DFT results

According to LDA, LuSnPBr (R3m) (+1.5% uniaxial strain along [0001]) has a density of states N(E) averaged over approximately E$_{F}$ ± 0.2 eV of 0.621 states/eV per atom and an average band velocity magnitude at E$_{F}$ of 2.336 10⁵ m/s.
At the PBE level, Li$_{4}$In$_{2}$PbSn (R$\bar{3}$m) shows a density of states N(E) averaged over approximately E$_{F}$ ± 0.2 eV of 0.339 states/eV per atom.
At the PBE level, Ti$_{2}$CN (P4/mmm) (at 8 GPa) shows a density of states N(E) averaged over approximately E$_{F}$ ± 0.2 eV of 0.309 states/eV per atom and an average band velocity magnitude at E$_{F}$ of 6.077 10⁵ m/s.
At the LAK level, Mg$_{3}$Au (P6$_{3}$/mmc) (remark: doubtful) shows a density of states N(E) averaged over approximately E$_{F}$ ± 0.2 eV of 0.281 states/eV per atom.
At the RPBE level, Au$_{4}$Li (R$\bar{3}$m) shows a density of states N(E) averaged over approximately E$_{F}$ ± 0.2 eV of 0.283 states/eV per atom.
According to r2SCAN, TmNiAs (F$\bar{4}$3m) has a density of states N(E) averaged over approximately E$_{F}$ ± 0.2 eV of 2.829 states/eV per atom, an average band velocity magnitude at E$_{F}$ of 0.419 10⁵ m/s, a degree of spin polarisation around E$_{F}$ of -95.03 % and a maximum local spin moment of 1.681 Bohr magnetons.
According to WC+SOC, PdSi (Pmmn) has a density of states N(E) averaged over approximately E$_{F}$ ± 0.2 eV of 0.247 states/eV per atom and an average band velocity magnitude at E$_{F}$ of 7.189 10⁵ m/s.
At the PBE+rVV10L level, Mo2NbW2C5 (R-3m) (at 10 GPa) shows a density of states N(E) averaged over approximately E$_{F}$ ± 0.2 eV of 0.521 states/eV per atom.